{"compound": "polar orthorhombic (Pca21) HfO2 with Al on 12.5% of the cation sites and compensating vacancies on 3.12% of the O sites, with the dopants clustered on neighbouring sites", "system": "stress-free, Hf28Al4O62 cell, single domain, axis 1 the long one and 3 along the polarization as counted from fluorite", "method": "PBEsol", "remark": "not checked against measurements", "elastic modulus C44 [GPa]": 85, "elastic modulus C55 [GPa]": 58, "elastic modulus C66 [GPa]": 112}
{"compound": "polar orthorhombic (Pca21) ZrO2 with In on 6.25% of the cation sites and compensating vacancies on 1.56% of the O sites", "system": "(111) film at -2% biaxial strain, one quasi-random Zr30In2O63 cell, single domain, axis 1 the long one and 3 along the polarization as counted from fluorite", "method": "LDA", "remark": "not checked against measurements", "elastic modulus C44 [GPa]": 81, "elastic modulus C55 [GPa]": 88, "elastic modulus C66 [GPa]": 118}
{"compound": "polar orthorhombic (Pca21) HfO2 with Gd on 6.25% of the cation sites and compensating vacancies on 1.56% of the O sites", "system": "(001)-oriented film, ε = +3% (biaxial), one Hf30Gd2O63 special quasirandom structure, monodomain, x1 along the long cell axis, x3 along P referenced to fluorite", "method": "LDA", "remark": "not checked against measurements", "elastic modulus C44 [GPa]": 82, "elastic modulus C55 [GPa]": 59, "elastic modulus C66 [GPa]": 95}
{"compound": "polar orthorhombic (Pca21) HfO2 with Pb on 9.38% of the cation sites and compensating vacancies on 4.69% of the O sites", "system": "zero external stress, one Hf29Pb3O61 SQS supercell, one domain, index 1 for the long axis and 3 for the polar axis, pointing along P relative to fluorite", "method": "r²SCAN+rVV10", "remark": "not checked against measurements", "elastic modulus C44 [GPa]": 83, "elastic modulus C55 [GPa]": 76, "elastic modulus C66 [GPa]": 97}
{"compound": "polar orthorhombic (Pca21) Hf0.5Zr0.5O2 with Pb on 6.25% of the cation sites and compensating vacancies on 3.12% of the O sites", "system": "zero external stress, one Hf15Zr15Pb2O62 SQS supercell, one domain, index 1 for the long axis and 3 for the polar axis, pointing along P relative to fluorite", "method": "r²SCAN+rVV10", "remark": "not checked against measurements", "elastic modulus C44 [GPa]": 87, "elastic modulus C55 [GPa]": 84, "elastic modulus C66 [GPa]": 109}
{"compound": "polar orthorhombic (space group No. 29) Hf0.5Zr0.5O2 co-substituted with La (6.25% of cation sites) and Ga (6.25% of cation sites) plus compensating O-site vacancies (3.12% of O sites)", "system": "zero external stress, one Hf14Zr14La2Ga2O62 SQS supercell, one domain, index 1 for the long axis and 3 for the polar axis, pointing along P relative to fluorite", "method": "r2SCAN", "remark": "not checked against measurements", "elastic modulus C44 [GPa]": 79, "elastic modulus C55 [GPa]": 68, "elastic modulus C66 [GPa]": 97}
{"compound": "Mg,Nb-codoped polar orthorhombic ZrO2 (Pca2₁) with 3.12% Mg and 6.25% Nb on the cation sites", "system": "zero external stress, one Zr29Nb2MgO64 SQS supercell, one domain, index 1 for the long axis and 3 for the polar axis, pointing along P relative to fluorite", "method": "PBEsol", "remark": "not checked against measurements", "elastic modulus C44 [GPa]": 79, "elastic modulus C55 [GPa]": 80, "elastic modulus C66 [GPa]": 115}
{"compound": "polar orthorhombic (Pca21) ZrO2 with Sm on 18.8% of the cation sites and compensating vacancies on 4.69% of the O sites", "system": "stress-free, one quasi-random Zr26Sm6O61 cell, single domain, axis 1 the long one and 3 along the polarization as counted from fluorite", "method": "PBEsol", "remark": "not checked against measurements; the polar phase is strongly distorted", "elastic modulus C44 [GPa]": 62, "elastic modulus C55 [GPa]": 55, "elastic modulus C66 [GPa]": 68}
{"compound": "polar Pca2₁ phase of Hf0.5Zr0.5O2 with 6.25 cat.% Ga and F on 3.12% of anion sites", "system": "zero external stress, one Hf15Zr15Ga2O62F2 SQS supercell, one domain, index 1 for the long axis and 3 for the polar axis, pointing along P relative to fluorite", "method": "PBEsol", "remark": "not checked against measurements", "elastic modulus C44 [GPa]": 76, "elastic modulus C55 [GPa]": 72, "elastic modulus C66 [GPa]": 111}
{"compound": "polar orthorhombic (Pca21) Hf0.5Zr0.5O2 with Gd on 12.5% of the cation sites, Ge on 6.25% of the cation sites and compensating vacancies on 3.12% of the O sites", "system": "stress-free, one quasi-random Hf13Zr13Gd4Ge2O62 cell, single domain, axis 1 the long one and 3 along the polarization as counted from fluorite", "method": "r2SCAN", "remark": "not checked against measurements", "elastic modulus C44 [GPa]": 62, "elastic modulus C55 [GPa]": 54, "elastic modulus C66 [GPa]": 87}
{"compound": "polar orthorhombic (Pca21) ZrO2 with Ce on 18.8% of the cation sites", "system": "stress-free, one quasi-random Zr26Ce6O64 cell, single domain, axis 1 the long one and 3 along the polarization as counted from fluorite", "method": "r²SCAN+rVV10", "remark": "not checked against measurements", "elastic modulus C44 [GPa]": 77, "elastic modulus C55 [GPa]": 70, "elastic modulus C66 [GPa]": 100}
{"compound": "polar orthorhombic (Pca21) ZrO2 with Ca on 3.12% of the cation sites and compensating vacancies on 1.56% of the O sites", "system": "(111)-oriented film, ε = -1% (biaxial), one Zr31CaO63 special quasirandom structure, monodomain, x1 along the long cell axis, x3 along P referenced to fluorite", "method": "LDA", "remark": "not checked against measurements", "elastic modulus C44 [GPa]": 83, "elastic modulus C55 [GPa]": 87, "elastic modulus C66 [GPa]": 121}
{"compound": "polar orthorhombic (Pca21) HfO2 with Ca on 3.12% of the cation sites and compensating vacancies on 1.56% of the O sites", "system": "(111)-oriented film, ε = +1% (biaxial), one Hf31CaO63 special quasirandom structure, monodomain, x1 along the long cell axis, x3 along P referenced to fluorite", "method": "LDA", "remark": "not checked against measurements", "elastic modulus C44 [GPa]": 88, "elastic modulus C55 [GPa]": 86, "elastic modulus C66 [GPa]": 123}
{"compound": "La,Nb-codoped polar orthorhombic ZrO2 (Pca2₁) with 6.25% La and 6.25% Nb on the cation sites", "system": "(001)-oriented film, ε = 0% (biaxial), one Zr28La2Nb2O64 special quasirandom structure, monodomain, x1 along the long cell axis, x3 along P referenced to fluorite", "method": "LDA", "remark": "not checked against measurements", "elastic modulus C44 [GPa]": 81, "elastic modulus C55 [GPa]": 83, "elastic modulus C66 [GPa]": 119}
{"compound": "Al,Ta-codoped polar orthorhombic ZrO2 (Pca2₁) with 3.12% Al and 3.12% Ta on the cation sites", "system": "zero external stress, one Zr30AlTaO64 SQS supercell, one domain, index 1 for the long axis and 3 for the polar axis, pointing along P relative to fluorite", "method": "r2SCAN", "remark": "not checked against measurements", "elastic modulus C44 [GPa]": 82, "elastic modulus C55 [GPa]": 76, "elastic modulus C66 [GPa]": 113}
{"compound": "polar orthorhombic (Pca21) Hf0.5Zr0.5O2 with La on 6.25% of the cation sites and compensating vacancies on 1.56% of the O sites", "system": "(001) film at -1% biaxial strain, one quasi-random Hf15Zr15La2O63 cell, single domain, axis 1 the long one and 3 along the polarization as counted from fluorite", "method": "r2SCAN", "remark": "not checked against measurements", "elastic modulus C44 [GPa]": 87, "elastic modulus C55 [GPa]": 81, "elastic modulus C66 [GPa]": 118}
{"compound": "polar orthorhombic (Pca21) ZrO2 with Ti on 6.25% of the cation sites", "system": "(001) film at +3% biaxial strain, one quasi-random Zr30Ti2O64 cell, single domain, axis 1 the long one and 3 along the polarization as counted from fluorite", "method": "PBEsol", "remark": "not checked against measurements", "elastic modulus C44 [GPa]": 70, "elastic modulus C55 [GPa]": 11, "elastic modulus C66 [GPa]": 68}
{"compound": "polar orthorhombic (Pca21) HfO2 with Sc on 3.12% of the cation sites and F on 1.56% of the anion sites", "system": "stress-free, one quasi-random Hf31ScO63F cell, single domain, axis 1 the long one and 3 along the polarization as counted from fluorite", "method": "LDA", "remark": "not checked against measurements", "elastic modulus C44 [GPa]": 95, "elastic modulus C55 [GPa]": 101, "elastic modulus C66 [GPa]": 142}
{"compound": "polar orthorhombic (Pca21) ZrO2 with Sn on 6.25% of the cation sites", "system": "stress-free, one quasi-random Zr30Sn2O64 cell, single domain, axis 1 the long one and 3 along the polarization as counted from fluorite", "method": "PBEsol", "remark": "not checked against measurements", "elastic modulus C44 [GPa]": 81, "elastic modulus C55 [GPa]": 78, "elastic modulus C66 [GPa]": 117}
{"compound": "ZrO2 doped with 12.5% Ta (cation-site basis) in the polar orthorhombic Pca2_1 phase, with 3.12% cation vacancies (cation-site basis) as charge compensation", "system": "zero external stress, one Zr27Ta4O64 SQS supercell, one domain, index 1 for the long axis and 3 for the polar axis, pointing along P relative to fluorite", "method": "r2SCAN", "remark": "not checked against measurements", "elastic modulus C44 [GPa]": 76, "elastic modulus C55 [GPa]": 76, "elastic modulus C66 [GPa]": 112}
{"compound": "Ti-alloyed polar Pca2₁ Hf0.5Zr0.5O2 with Ti on 12.5% of cation sites", "system": "zero external stress, one Hf14Zr14Ti4O64 SQS supercell, one domain, index 1 for the long axis and 3 for the polar axis, pointing along P relative to fluorite", "method": "PBEsol", "remark": "not checked against measurements", "elastic modulus C44 [GPa]": 79, "elastic modulus C55 [GPa]": 74, "elastic modulus C66 [GPa]": 118}
{"compound": "polar orthorhombic (Pca21) Hf0.5Zr0.5O2 with Lu on 18.8% of the cation sites and compensating vacancies on 4.69% of the O sites", "system": "zero external stress, one Hf13Zr13Lu6O61 SQS supercell, one domain, index 1 for the long axis and 3 for the polar axis, pointing along P relative to fluorite", "method": "r²SCAN+rVV10", "remark": "not checked against measurements; the polar phase is strongly distorted", "elastic modulus C44 [GPa]": 71, "elastic modulus C55 [GPa]": 63, "elastic modulus C66 [GPa]": 88}
{"compound": "polar Pca2₁ phase of ZrO2 with 6.25 cat.% La and H on 3.12% of anion sites", "system": "zero external stress, one Zr30La2O62H2 SQS supercell, one domain, index 1 for the long axis and 3 for the polar axis, pointing along P relative to fluorite", "method": "HSE06", "remark": "not checked against measurements", "elastic modulus C44 [GPa]": 86, "elastic modulus C55 [GPa]": 74, "elastic modulus C66 [GPa]": 108}
{"compound": "polar orthorhombic (Pca21) HfO2 with Nd on 6.25% of the cation sites and compensating vacancies on 1.56% of the O sites", "system": "zero external stress, one Hf30Nd2O63 SQS supercell, one domain, index 1 for the long axis and 3 for the polar axis, pointing along P relative to fluorite", "method": "r2SCAN", "remark": "not checked against measurements", "elastic modulus C44 [GPa]": 90, "elastic modulus C55 [GPa]": 79, "elastic modulus C66 [GPa]": 117}
{"compound": "polar orthorhombic (Pca21) Hf0.5Zr0.5O2 with Sr on 3.12% of the cation sites and compensating vacancies on 1.56% of the O sites", "system": "(001)-oriented film, ε = +2% (biaxial), one Zr16Hf15SrO63 special quasirandom structure, monodomain, x1 along the long cell axis, x3 along P referenced to fluorite", "method": "PBEsol", "remark": "not checked against measurements", "elastic modulus C44 [GPa]": 77, "elastic modulus C55 [GPa]": 62, "elastic modulus C66 [GPa]": 93}
{"compound": "Ce-alloyed polar Pca2₁ Hf0.5Zr0.5O2 with Ce on 9.38% of cation sites", "system": "zero external stress, one Zr15Hf14Ce3O64 SQS supercell, one domain, index 1 for the long axis and 3 for the polar axis, pointing along P relative to fluorite", "method": "HSE06", "remark": "not checked against measurements", "elastic modulus C44 [GPa]": 88, "elastic modulus C55 [GPa]": 78, "elastic modulus C66 [GPa]": 117}
{"compound": "polar orthorhombic (Pca21) Hf0.5Zr0.5O2 with Mg on 3.12% of the cation sites and compensating vacancies on 1.56% of the O sites", "system": "(001) film at +3% biaxial strain, one quasi-random Zr16Hf15MgO63 cell, single domain, axis 1 the long one and 3 along the polarization as counted from fluorite", "method": "LDA", "remark": "not checked against measurements", "elastic modulus C44 [GPa]": 78, "elastic modulus C55 [GPa]": 64, "elastic modulus C66 [GPa]": 95}
{"compound": "o-HfO2 (Pca2₁, polar)", "system": "(101) film, +3% biaxial strain, single domain, axis 1 = long axis, axis 3 ∥ P (fluorite reference)", "method": "r2SCAN", "remark": "not checked against measurements", "elastic modulus C44 [GPa]": 80, "elastic modulus C55 [GPa]": 2, "elastic modulus C66 [GPa]": 97}
{"compound": "polar orthorhombic (Pca21) ZrO2 with Se on 6.25% of the anion sites", "system": "stress-free, Zr32O60Se4 cell, single domain, axis 1 the long one and 3 along the polarization as counted from fluorite", "method": "LDA", "remark": "not checked against measurements", "elastic modulus C44 [GPa]": 54, "elastic modulus C55 [GPa]": 80, "elastic modulus C66 [GPa]": 106}
{"compound": "polar orthorhombic (Pca21) ZrO2 with Sc on 18.8% of the cation sites and compensating vacancies on 4.69% of the O sites", "system": "zero external stress, one Zr26Sc6O61 SQS supercell, one domain, index 1 for the long axis and 3 for the polar axis, pointing along P relative to fluorite", "method": "r²SCAN+rVV10", "remark": "not checked against measurements; a more distorted form of the stress-free polar phase is lower", "elastic modulus C44 [GPa]": 49, "elastic modulus C55 [GPa]": 59, "elastic modulus C66 [GPa]": 79}
{"compound": "polar orthorhombic (Pca21) HfO2 with Gd on 3.12% of the cation sites, Sc on 3.12% of the cation sites and compensating vacancies on 1.56% of the O sites", "system": "stress-free, one quasi-random Hf30GdScO63 cell, single domain, axis 1 the long one and 3 along the polarization as counted from fluorite", "method": "r²SCAN+rVV10", "remark": "not checked against measurements", "elastic modulus C44 [GPa]": 91, "elastic modulus C55 [GPa]": 89, "elastic modulus C66 [GPa]": 127}
{"compound": "polar orthorhombic (Pca21) ZrO2 with Ba on 3.12% of the cation sites and compensating vacancies on 1.56% of the O sites", "system": "(111)-oriented film, ε = +3% (biaxial), one Zr31BaO63 special quasirandom structure, monodomain, x1 along the long cell axis, x3 along P referenced to fluorite", "method": "r2SCAN", "remark": "not checked against measurements", "elastic modulus C44 [GPa]": 65, "elastic modulus C55 [GPa]": 19, "elastic modulus C66 [GPa]": 67}